## TaW2Mo3C3 (Cm), neutral C vacancy (next to 4 Mo, 1 Ta and 1 W), 27-atom cell, from the pure elements
DFT (PBEsol) results
formation enthalpy: 1.10 eV

## CoCu₃In₆ (P3m1), neutral Cuᵢ defect, 30-atom supercell, elemental reference states
DFT (PBEsol) results
formation enthalpy: 0.82 eV

## In₂GaAl₃P₆ (P3m1), neutral V_{P} defect (site 1 of 6), 36-atom supercell, elemental reference states
PET-OMat-S (machine-learned potential) results
formation enthalpy: 1.84 eV

## BiGaO₃ (Cm), neutral Ga_{Bi} defect, 30-atom supercell, elemental reference states
r2SCAN+D3(BJ)-ATM results
formation enthalpy: 0.04 eV

## Ni₃InSnSe₂ (R3̄m), neutral Seᵢ defect, 28-atom supercell, elemental reference states
hybrid DFT (HSE06) results
remark: doubtful: it includes the strain energy of another functional's geometry
formation enthalpy: 2.99 eV

## ordered PtSSe₀.₅Te₀.₅ (Cm), neutral V_{Se} defect (site 1 of 2), 36-atom supercell, elemental reference states
DFT (LDA) results
remark: doubtful: it includes the strain energy of another functional's geometry
formation enthalpy: 1.97 eV

## Ti₂Al₅ (I4/mmm), neutral V_{Ti} defect, 35-atom cell, Ti-rich growth conditions
DFT (r2SCAN) results
formation enthalpy: 2.07 eV

## V2W3CN4 (P3m1), neutral N vacancy (site 3 of 4), 40-atom cell, from the pure elements
DFT (PBEsol) results
formation enthalpy: 0.59 eV

## InSb₂Se₃ (P3̄m1), neutral Sbᵢ defect, 48-atom supercell, elemental reference states
r2SCAN+D3(BJ) results
remark: doubtful
formation enthalpy: 2.57 eV

## Hf3MoC2Si2 (P3m1), neutral C vacancy (next to 6 Hf), 32-atom cell, from the pure elements
hybrid DFT (HSE06) results
remark: doubtful: it includes the strain energy of another functional's geometry
formation enthalpy: 3.30 eV

## Zr₅AlSb₃ (P6₃/mcm), neutral Sb_{Al} defect, 36-atom supercell, elemental reference states
r2SCAN-L results
remark: doubtful: it includes the strain energy of another functional's geometry
formation enthalpy: 0.12 eV

## Ir₃CuAl₄ (P4/mmm), neutral Nᵢ defect, 32-atom supercell, elemental reference states
SOGGA results
remark: doubtful: it includes the strain energy of another functional's geometry
formation enthalpy: 0.64 eV

## LaAg₉Zn₃ (P1̄), neutral Znᵢ defect, 26-atom supercell, elemental reference states
BEEF-vdW results
remark: doubtful: it includes the strain energy of another functional's geometry
formation enthalpy: 1.94 eV

## Ca₃Mg₂Ag (C2/m), neutral Hᵢ defect, 36-atom supercell, elemental reference states
DFT (PBEsol) results
formation enthalpy: -0.48 eV

## Ti₃GeO₈ (P4̄m2), neutral V_{O} defect (site 2 of 4), 48-atom supercell, elemental reference states
DFT (PBEsol) results
formation enthalpy: 5.16 eV

## ordered CdS₀.₂₅Se₀.₇₅ (Amm2), neutral Sᵢ defect, 32-atom supercell, elemental reference states
DFT (LDA) results
remark: doubtful: it includes the strain energy of another functional's geometry
formation enthalpy: 0.79 eV

## Mg₂Pt₆B (P4/mmm), neutral Pt_{Mg} defect, 36-atom supercell, elemental reference states
r2SCAN+SOC results
formation enthalpy: 3.04 eV

## KCdSbCl₆ (P312), neutral Sbᵢ defect, 27-atom supercell, elemental reference states
SOGGA11 results
remark: doubtful: it includes the strain energy of another functional's geometry
formation enthalpy: 3.37 eV

## W₃GaAl₃Ge₂ (C2), neutral Cᵢ defect, 27-atom supercell, elemental reference states
vdW-DF3-opt1 results
remark: doubtful: it includes the strain energy of another functional's geometry
formation enthalpy: 2.14 eV

## ordered Zr₀.₅Ti₀.₅Pd₇ (P4/mmm), neutral V_{Pd} defect (site 3 of 5), 32-atom supercell, elemental reference states
DFT (PBEsol) results
formation enthalpy: 1.87 eV

## MgCd5S6 (R3), neutral S vacancy (site 3 of 4), 24-atom cell, from the pure elements
SevenNet-l3i5 (machine-learned potential) results
formation enthalpy: 2.80 eV

## ScCu₉Al₂ (C2/m), neutral V_{Cu} defect (7-fold site), 36-atom supercell, elemental reference states
SevenNet-l3i5 (machine-learned potential) results
remark: doubtful: a label or description may not fit the structure that was computed
formation enthalpy: 0.19 eV

## CsInBr₂ (C2/c), neutral V_{In} defect, 32-atom supercell, elemental reference states
DFT (LDA) results
remark: doubtful: it includes the strain energy of another functional's geometry
formation enthalpy: 0.69 eV

## MgLa₂Y (C2/m), neutral V_{La} defect (13-fold site), 32-atom supercell, elemental reference states
DFT (LDA) results
remark: doubtful: it includes the strain energy of another functional's geometry
formation enthalpy: 1.94 eV

## YCuMnGe₂ (I4̄m2), neutral V_{Mn} defect, 25-atom supercell, elemental reference states
PET-OMat-S (machine-learned potential) results
formation enthalpy: 0.38 eV

## Ga₃BN₂As₂ (Cm), neutral Asᵢ defect, 32-atom supercell, elemental reference states
vdW-DF-cx results
remark: doubtful: it includes the strain energy of another functional's geometry
formation enthalpy: 3.58 eV

## BaRhPt2Ga4 (R-3m), neutral Pt vacancy, 32-atom cell, from the pure elements
PET-OMAD-S (machine-learned potential) results
formation enthalpy: 1.87 eV

## SrRhCoSi₂ (I4̄m2), neutral V_{Co} defect, 25-atom supercell, elemental reference states
DFT (r2SCAN) results
formation enthalpy: 1.62 eV

## TaCuAl₂ (P4/mmm), neutral Al_{Cu} defect, 32-atom supercell, elemental reference states
DFT (r2SCAN) results
formation enthalpy: 0.12 eV

## Zr₂O (P3̄1m), neutral Hᵢ defect, 27-atom cell, Zr-rich growth conditions
hybrid DFT (HSE06) results
remark: doubtful: it includes the strain energy of another functional's geometry
formation enthalpy: -0.69 eV

## Ti₃NbAl₂C₂ (P3m1), neutral Nb_{Ti} defect (site 3 of 3), 32-atom supercell, elemental reference states
PET-OMat-S (machine-learned potential) results
formation enthalpy: 0.36 eV

## ordered Mg₀.₅Zn₁.₅SnO₄ (Imm2), neutral V_{Zn} defect (6-fold site), 28-atom supercell, elemental reference states
MACE-MPA-0 (machine-learned potential) results
formation enthalpy: 4.87 eV